tetragonal SrTiO3(001) with a TiO2 top layer, initially bare, after 14.9 HF per nm² are adsorbed, 1.21 nm² surface cell | r2SCAN+rVV10 (remark: a rebuilt layer, which a real surface needn't reach; from a provisional projection) | mean ICOHP of the intact back bonds to Sr, Ti before the modification (surface O bonded to 1 H of the added atoms) -2.64 eV | mean ICOHP of the intact back bonds to Sr, Ti after the modification (surface O bonded to 1 H of the added atoms) -1.60 eV